First-principles data

Task: estimate the PBEsol (partly with r²SCAN force constants) + T-matrix and Boltzmann transport result for C-site Nb in 4H-SiC (4H polytype, C k site, charge state +1, Nb relaxed off-site, free-carrier scattering neglected, defect concentration 1×10²⁰ cm⁻³) (remark: the same calculation in r2SCAN missed its lab check on dopants that give free carriers; the defect's scattering is probably a little low; from a small supercell, whose images affect the defect strongly).
Answer: average phonon-defect scattering rate at 2 THz 1.4 ns⁻¹, average phonon-defect scattering rate at 3 THz 16 ns⁻¹, average phonon-defect scattering rate at 4 THz 250 ns⁻¹, average phonon-defect scattering rate at 6 THz 250 ns⁻¹, average phonon-defect scattering rate at 8 THz 210 ns⁻¹ and average phonon-defect scattering rate at 12 THz 220 ns⁻¹